Simulation summary

formula	system	method	remark	result
a Si dangling bond (backed by two Si and one O) with added H near the interface of HfO2 on Si(001)	0.6 Å into the Si from interface 2, the lower (001) face of Si against HfO2	DFT-HSE06	one site in one model; a lower structure may be missing; this method missed its lab check	passivation energy E_pass vs. molecular H2 (E_F = E_v + E_g/2 of Si, exothermic if negative) -1.31 eV
defect complex of an indium vacancy and an added hydrogen atom near the a-Al2O3/a-In3GaZn2O8 heterointerface	2.3 Å into the amorphous In3GaZn2O8 from interface 1	DFT-HSE06	one site in one model; the defect moves or rebonds away from this site; the passivant doesn't stay bonded at the defect; not checked against measurements	defect passivation energy, H2 molecule reference, mid-gap Fermi level of amorphous In3GaZn2O8 (negative = energy released) -2.45 eV
Si dangling bond (backed by three O) with added H near the interface of SiO2 on Si(111)	4.8 Å into the amorphous SiO2 from interface 2	HISS	one site in one model; a lower structure may be missing; the same calculation in HSE06 missed its lab check	passivation energy E_pass vs. molecular H2 (E_F = E_v + E_g/2 of Si, exothermic if negative) -2.08 eV
O vacancy decorated with 2 H atoms near the amorphous Al2O3/amorphous InGa3Zn2O8 interface	5.2 Å into the amorphous Al2O3 from interface 1	DFT-HSE06	one site in one model; a lower structure may be missing; the passivant doesn't stay bonded at the defect; not checked against measurements	defect passivation energy, H2 molecule reference, mid-gap Fermi level of amorphous InGa3Zn2O8 (negative = energy released) -3.20 eV
O vacancy decorated with 2 H atoms near the amorphous HfO2/amorphous InGa3Zn2O8 interface	1.4 Å into the amorphous InGa3Zn2O8 from interface 1	HISS	one site in one model; includes a wider rearrangement of the stack; a lower structure may be missing; the passivant doesn't stay bonded at the defect; not checked against measurements	defect passivation energy, H2 molecule reference, mid-gap Fermi level of amorphous InGa3Zn2O8 (negative = energy released) -5.08 eV
Zn-site Al with added H close to the a-HfO2/a-InGaZn4O7 interface	0.1 Å into the amorphous InGaZn4O7 from interface 1	DFT-HSE06	one site in one model; not checked against measurements	defect passivation energy, H2 molecule reference, mid-gap Fermi level of amorphous InGaZn4O7 (negative = energy released) -1.81 eV
Ga-site Si with added H close to the a-SiO2/a-InGaZnO4 interface	2.5 Å into the amorphous InGaZnO4 from interface 1	DFT-HSE06	one site in one model; not checked against measurements	defect passivation energy, H2 molecule reference, mid-gap Fermi level of amorphous InGaZnO4 (negative = energy released) -1.57 eV
O vacancy decorated with 2 H atoms near the amorphous HfO2/amorphous InGaZnO4 interface	6.3 Å into the amorphous InGaZnO4 from interface 1	DFT-r2SCAN	one site in one model; a nearby site is lower; a lower state of another sort isn't counted; a lower structure may be missing; the passivant doesn't stay bonded at the defect; includes a wider rearrangement of the stack; not checked against measurements	defect passivation energy, H2 molecule reference, mid-gap Fermi level of amorphous InGaZnO4 (negative = energy released) -2.84 eV
Si dangling bond (backed by two Ge and one Si) with added H near the interface of HfO2/SiO2 on Si0.75Ge0.25(001) strained to Si	0.6 Å into the Si0.75Ge0.25 from interface 4, the lower (001) face of Si0.75Ge0.25 against SiO2	DFT-r2SCAN	one site in one model; a lower structure may be missing; the same calculation in HSE06 missed its lab check	passivation reaction energy E_r (products minus reactants) using H2 molecules as the reference, with the Fermi level halfway between the Si0.75Ge0.25 band edges -1.00 eV
oxygen dangling bond (two aluminum neighbors) with added hydrogen close to the interface of amorphous Al2O3 on single-layer MoS2	2.0 Å into the amorphous Al2O3 from interface 2	HSE06+D3(BJ)	one site in one model; a lower structure may be missing; a lower state of another sort isn't counted; not checked against measurements	passivation reaction energy (negative if exothermic) exchanging atoms with H2 molecules (Fermi level at mid-gap of monolayer MoS2) -2.44 eV
Ga-site Ti with added H close to the a-Al2O3/a-InGaZnO4 interface	2.2 Å into the amorphous InGaZnO4 from interface 1	DFT-r2SCAN	one site in one model; not checked against measurements	defect passivation energy, H2 molecule reference, mid-gap Fermi level of amorphous InGaZnO4 (negative = energy released) -1.52 eV
a Ge dangling bond (backed by two Ge and one O) with added H near the interface of SiO2 on Ge(001)	0.6 Å into the Ge from interface 1	HISS	one site in one model; a lower structure may be missing; not checked against measurements	passivation energy E_pass vs. molecular H2 (E_F = E_v + E_g/2 of Ge, exothermic if negative) -0.83 eV